Q: What does r2SCAN give for a (100)-oriented film of SrIr2Si2 (around 8 Å in thickness, indices relative to the ordered structure's axes, outermost Ir exchanged for Ni)?
A: The DOS near EF (about ±0.2 eV) is 0.624 states/eV per atom.